[DFT-r2SCAN] tetragonal LaNiO2 (P4/mmm, tetragonal), Ce incorporated on the La sublattice, 1 in 8 (remark: doubtful): net spin magnetic moment per cell = 8.375 μ_B
[DFT-PBEsol] NaMgSO4F (C2/c), neutral F vacancy, 32-atom cell: net spin magnetic moment per cell = 1 μ_B, maximum local spin moment = 0.057 μ_B
[LDA+U] rhombohedral CaNi4O8 (R-3m, rhombohedral), P incorporated on the O sublattice (site 2 of 2), 12.5% P: net spin magnetic moment per cell = 1 μ_B
[DFT-r2SCAN] monoclinic KTeOF3 (P2_1, monoclinic), In incorporated on the Te sublattice, 25% In: net spin magnetic moment per cell = 1 μ_B, maximum local spin moment = 0.757 μ_B